The (V$_{O}$–Mg$_{Hf}$) defect complex in ordered Hf$_{0.5}$Zr$_{0.5}$O$_2$ [Pc, #7] (polar orthorhombic phase, Hf and Zr in alternate (001) planes, charge -1, spin 1/2, on the O site with 2 Hf and 1 Zr at a mean 2.11 Å, about C1 symmetry, nucleus: O with 1 Hf at 2.07 Å and 2 Zr at 2.07 to 2.17 Å, 4.21 Å from the atom with the most spin) was studied in r2SCAN on HSE06 geometries, where its eQV_zz/h at the ¹⁷O nucleus equals -1.31 MHz and its local spin population from Voronoi analysis equals 0.028 electrons.
The (N$_{O}$–Al$_{Zr}$) defect complex in baddeleyite (zirconia) (charge -1, spin 1/2, on the O site with 3 Zr at a mean 2.09 Å, about C1 symmetry, nucleus: O with 3 Zr at 2.05 to 2.16 Å, 2.82 Å from the atom with the most spin) was studied in r2SCAN on HSE06 geometries (remark: this charge is never the stable one), where its eQV_zz/h at the ¹⁷O nucleus equals 0.60 MHz and its local spin population from Voronoi analysis equals 0.034 electrons.
Within PBEsol on HSE06 geometries, the (Ti$_{Hf}$–P$_{Si}$) defect complex in zircon-type hafnium silicate (charge 0, spin 1/2, about C2v symmetry, nucleus: O with 1 Si at 1.63 Å, 1 Ti at 2.09 Å and 1 Hf at 2.21 Å, 2.09 Å from the atom with the most spin, mean of 2 alike) (remark: the sign means little, as η is near 1) is found to have an eQV_zz/h at the ¹⁷O nucleus of -2.50 MHz.
Within r2SCAN on HSE06 geometries, the (Li$_{Ga}$–Al$_{Ga}$) defect complex in beta-gallium oxide (charge +1, spin 3/2, on the Ga site with 4 O at a mean 1.84 Å and the Ga site with 6 O at a mean 2.00 Å, about C1 symmetry, nucleus: O with 2 Ga at 1.90 to 2.01 Å and 1 Li at 1.92 Å, 2.97 Å from the atom with the most spin) (remark: the ground state is unsure) is found to have an eQV_zz/h at the ¹⁷O nucleus of -10.7 MHz and a local spin population from Voronoi analysis of 0.748 electrons.
Ni$_{Ti}$ in rutile titanium dioxide (charge -1, spin 1/2, about C2h symmetry, nucleus: O with 2 Ti at 1.87 Å and 1 Ni at 2.05 Å, 2.05 Å from the atom with the most spin, mean of 2 alike) was studied in r2SCAN on HSE06 geometries, where its eQV_zz/h at the ¹⁷O nucleus equals -2.43 MHz and its local spin population from Voronoi analysis equals 0.054 electrons.
Within r2SCAN on HSE06 geometries, Ca on Hf's site next to Nb on Hf's site in monoclinic HfO2 [P21/c] (charge 0, spin 1/2, about C1 symmetry, nucleus: O with 2 Hf at 2.09 to 2.21 Å and 1 Ca at 2.27 Å, with the most spin) (remark: this charge is never the stable one) is found to have an eQV_zz/h at the ¹⁷O nucleus of -13.2 MHz and a local spin population from Voronoi analysis of 0.740 electrons.
A vacancy of Al next to interstitial H in theta-Al2O3 [C2/m] (charge +1, spin 3/2, on the Al site with 4 O at a mean 1.77 Å, about Cs symmetry, nucleus: O with 3 Al at 1.80 to 1.94 Å, 4.76 Å from the atom with the most spin, mean of 2 alike) was studied in r2SCAN on HSE06 geometries, where its eQV_zz/h at the ¹⁷O nucleus equals -5.56 MHz and its local spin population from Voronoi analysis equals 0.431 electrons.
Within r2SCAN on HSE06 geometries, Ca on Y's site next to Hf on Y's site in cubic Y2O3 [Ia-3] (charge +1, spin 1/2, on the Y site with 6 O at a mean 2.28 Å and the Y site with 6 O at a mean 2.28 Å, about C1 symmetry, nucleus: O with 4 Y at 2.22 to 2.37 Å, 2.99 Å from the atom with the most spin) is found to have an eQV_zz/h at the ¹⁷O nucleus of 1.28 MHz and a local spin population from Voronoi analysis of 0.065 electrons.
Hf on Si's site next to P on Si's site in α-quartz SiO2 [P3221] (charge 0, spin 1/2, about C1 symmetry, nucleus: O with 1 P at 1.58 Å and 1 Hf at 1.98 Å, 1.58 Å from the atom with the most spin) was studied in r2SCAN on HSE06 geometries (remark: this charge is never the stable one), where its eQV_zz/h at the ¹⁷O nucleus equals -5.40 MHz and its local spin population from Voronoi analysis equals 0.017 electrons.
The (H$_{i}$–H$_{i}$) defect complex in zircon-type ZrSiO$_4$ (charge -1, spin 1/2, about C1 symmetry, nucleus: O with 1 Si at 1.61 Å and 2 Zr at 2.22 to 2.23 Å, 2.23 Å from the atom with the most spin) was studied in r2SCAN on HSE06 geometries (remark: this charge is never the stable one; the sign means little, as η is near 1), where its eQV_zz/h at the ¹⁷O nucleus equals -2.48 MHz.
Within r2SCAN on HSE06 geometries, the (Li$_{Mg}$–B$_{Mg}$) defect complex in rock-salt magnesium oxide (charge -1, spin 1/2, about Cs symmetry, nucleus: O with 1 B at 1.51 Å, 4 Mg at 2.07 to 2.33 Å and 1 Li at 2.13 Å, 1.51 Å from the atom with the most spin, mean of 2 alike) is found to have an eQV_zz/h at the ¹⁷O nucleus of -4.54 MHz and a local spin population from Voronoi analysis of 0.046 electrons.
Within HSE06, Os$_{Ti}$ in tetragonal strontium titanate [I4/mcm, #140] (charge +3, spin 1/2, about C1 symmetry, nucleus: O with 1 Os at 1.87 Å, 1 Ti at 2.16 Å and 2 Sr at 2.81 to 2.82 Å, 1.87 Å from the atom with the most spin, mean of 2 alike) (remark: some of the distortion may be the host's own; the sign means little, as η is near 1) is found to have an eQV_zz/h at the ¹⁷O nucleus of 3.47 MHz and an electric field gradient asymmetry parameter of 0.90.
Au$_{In}$ in bixbyite indium oxide [Ia$\bar{3}$, #206] (charge +1, spin 1/2, on the In site with 6 O at a mean 2.18 Å, about Ci symmetry, nucleus: O with 3 In at 2.13 to 2.20 Å and 1 Au at 2.27 Å, 2.27 Å from the atom with the most spin, mean of 2 alike) was studied in r2SCAN on HSE06 geometries (remark: this charge is never the stable one), where its eQV_zz/h at the ¹⁷O nucleus equals -3.19 MHz and its local spin population from Voronoi analysis equals 0.239 electrons.
Within r2SCAN on HSE06 geometries, the (Al$_{La}$–Al$_{La}$) defect complex in hexagonal lanthanum oxide [P$\bar{3}$m1, #164] (charge +1, spin 1/2, about C1 symmetry, nucleus: O with 4 La at 2.37 to 2.48 Å, 2.96 Å from the atom with the most spin) is found to have an eQV_zz/h at the ¹⁷O nucleus of -0.83 MHz and a local spin population from Voronoi analysis of 0.035 electrons.